{"formula": "amorphous SiO2 with 4.1 OH per nm²", "case": "reaction O-H* + AlMe3 → O-AlMe2* + CH4 (AlMe3 = trimethylaluminium), 1.45 nm² cell, gas at 10 Pa", "xc": "transition-state theory on HSE06-D3(BJ)//r²SCAN+rVV10", "remark": "not checked against measurements; one patch of a glass that a learned potential made; the slab has a lower form", "Arrhenius activation energy for desorption of the gaseous product at 250 °C [eV]": 0.13, "lg(k_des/s⁻¹) for gaseous product desorption, T = 250 °C": 11.6}
{"formula": "amorphous Ta2O5 surface with an OH density of 4.7 nm⁻²", "case": "reaction O-H* + MoF6 → O-MoF5* + HF, 1.27 nm² cell, gas at 10 Pa", "xc": "transition-state theory on r²SCAN+rVV10", "remark": "not checked against measurements; one patch of a glass that a learned potential made; other bonds change too; the slab has a lower form", "Arrhenius activation energy for desorption of the gaseous product at 250 °C [eV]": 0.49, "log10 of the prefactor of desorption of the gaseous product in s⁻¹ at 250 °C": 15.6, "lg(k_des/s⁻¹) for gaseous product desorption, T = 250 °C": 10.9}
{"formula": "amorphous Al2O3 surface with an OH density of 7.2 nm⁻²", "case": "reaction [C2H5S2]* + MoO2Cl2 → Cl* + [C2H5S2]MoO2Cl at a full inhibitor layer of 1,2-ethanedithiol (bound by ethanedithiol + OH* → C2H5S2* + H2O; 2.7 per nm²), 1.11 nm² cell, gas at 10 Pa", "xc": "transition-state theory on r²SCAN+rVV10", "remark": "not checked against measurements; in the adsorbed product the ligand only bridges to the surface; one patch of a glass that a learned potential made; the separated products may be too high; the slab has a lower form; with estimated vibrations", "Arrhenius activation energy for desorption of the gaseous product at 400 °C [eV]": 1.12, "log10 of the prefactor of desorption of the gaseous product in s⁻¹ at 400 °C": 20.1, "lg(k_des/s⁻¹) for gaseous product desorption, T = 400 °C": 11.7}
{"formula": "amorphous Si3N4 with surface densities of 4.3 NH2 and 4.3 NH per nm²", "case": "reaction N-H* + HfCp(OMe)3 → N-Hf(C5H5)(OMe)2* + MeOH (HfCp(OMe)3 = (cyclopentadienyl)trimethoxohafnium), 1.16 nm² cell, gas at 10 Pa", "xc": "transition-state theory on optB88-vdW//r²SCAN+rVV10", "remark": "not checked against measurements; its edge-sharing tetrahedra may be unusually reactive; one patch of a glass that a learned potential made; the slab has a lower form", "Arrhenius activation energy for desorption of the gaseous product at 250 °C [eV]": 0.44, "lg(k_des/s⁻¹) for gaseous product desorption, T = 250 °C": 12.9}
{"formula": "amorphous HfO2 surface with an OH density of 6.7 nm⁻²", "case": "reaction [C2H5O]* + HfCl4 → Cl* + [C2H5O]HfCl3 at a full inhibitor layer of ethanol (bound by EtOH + OH* → C2H5O* + H2O; 5.9 per nm²), 1.19 nm² cell, gas at 10 Pa", "xc": "transition-state theory on optB88-vdW//r²SCAN+rVV10", "remark": "not checked against measurements; in the adsorbed product the ligand only bridges to the surface; one patch of a glass that a learned potential made; with estimated vibrations", "Arrhenius activation energy for desorption of the gaseous product at 250 °C [eV]": 0.78, "lg(k_des/s⁻¹) for gaseous product desorption, T = 250 °C": 12.5}